Simulation summary

RaCd2As2 [P-3m1] by r2SCAN+rVV10 (remark: doubtful: it includes the strain energy of another functional's geometry) → heat of formation -0.7 eV atom⁻¹
Ba4Nb2O9 [P63/m] by HSE06 (remark: doubtful: it includes the strain energy of another functional's geometry) → heat of formation -3.0 eV atom⁻¹
KScSe2 [P-3m1] by PBEsol → heat of formation -1.6 eV atom⁻¹
SnSi [P63/mmc] by PBEsol → heat of formation 0.1 eV atom⁻¹
La5YSb6 [C2/m] by HSE06 (remark: doubtful: it includes the strain energy of another functional's geometry) → heat of formation -1.5 eV atom⁻¹
NaHgPS4 [I-4] by HSE06 (remark: doubtful: it includes the strain energy of another functional's geometry) → heat of formation -0.5 eV atom⁻¹
Sc2TiSnN [P4/mmm] by WC (remark: doubtful: it includes the strain energy of another functional's geometry) → heat of formation -1.2 eV atom⁻¹
MgTiZn [P4/nmm] by HSE06 (remark: doubtful: it includes the strain energy of another functional's geometry) → heat of formation -0.1 eV atom⁻¹
SrZn11 [I41/amd] by vdW-DF2 (remark: doubtful: it includes the strain energy of another functional's geometry) → heat of formation -0.1 eV atom⁻¹
LiAlSiGeO6 [P2] by SevenNet-0 (machine-learned potential) → heat of formation -2.5 eV atom⁻¹
YHfCu4 [P4/mmm] by AM05 (remark: doubtful: it includes the strain energy of another functional's geometry) → heat of formation -0.1 eV atom⁻¹
MnNi4Ge [C2/m] by r2SCAN+rVV10 (remark: doubtful: it includes the strain energy of another functional's geometry) → heat of formation -0.2 eV atom⁻¹
Mg2YAs2 [P-3m1] by LDA (remark: doubtful: it includes the strain energy of another functional's geometry) → heat of formation -0.9 eV atom⁻¹
AgCuIn2Se2Te2 [C2] by PBEsol → heat of formation -0.3 eV atom⁻¹
In4Ag3AuAs8 [P-1] by PBEsol → heat of formation 0.0 eV atom⁻¹
LaGa3 [C2/m] by PET-OMat-S (machine-learned potential) → heat of formation -0.6 eV atom⁻¹